[PBEsol] InAlB2P4 (space group Pm): mean density of states in a window of roughly ±0.2 eV centred on E_F = 0.051 states/eV per atom, G_H = 56.96 GPa, Young's modulus (Voigt–Reuss–Hill average) = 142.6 GPa, polycrystalline Poisson's ratio ν (Hill average) = 0.252, empirically predicted hardness H_V = 8.601 GPa, aggregate compressional wave velocity V_P = 6.952 km/s